Simulation summary

With RPBE//r2SCAN+rVV10, we obtain for the reaction HCl(g) → HCl(surface, split or whole) on silicon (110) surface, fully hydrogen-terminated with one H per top Si atom, after adsorbing 0.8 HCl per nm² (1.25 nm² cell) (remark: r2SCAN+rVV10 missed its lab check on metals; a rebuilt layer, which a real surface needn't reach) a mean energy of reaction for building up this coverage from zero of -0.01 eV. Calculations on Mo(cyclo[CCHCHCHCHCH])(C6H6) adsorbed on Mo(110) precovered with 11.4 O per nm² (1.75 nm² cell) with rev-vdW-DF2 (remark: this method missed its lab check on clean surfaces; the layer rearranges into a higher form than its reference, and a lower one may exist; the layer has a lower arrangement that the search missed; it binds differently on the clean surface) yield a change in E_ads with respect to the pristine surface (positive = less strongly bound) of 2.07 eV. With HSE06 ΔSCF on r2SCAN+rVV10 geometries, we obtain for a C atom (bonded to H, 2 C and N; one of 2 alike) of intact adsorbed SiH3(NiPr2) on F/a-Al2O3 at 7.2 F atoms nm⁻² (coverage 0.90 per nm²) (remark: not checked against measurements; one small patch, and a learned potential made the glass; the surface is metastable, as it has a lower form; a bond of the surface opens) a core-level C 1s binding-energy shift (relative to C bonded to H, N and 2 C in gaseous SiH3(NiPr2)) of 1.01 eV. With ωB97M-V//ωB97X-D3(BJ), we obtain for the gas-phase ion-pair formation e⁻ + RuCp(SiH3)(CO)2 → RuCp(SiH3)(CO)⁻ (rearranged) + CO⁺ + e⁻ (remark: not checked against measurements) a thermodynamic threshold energy at 0 K of 14.72 eV.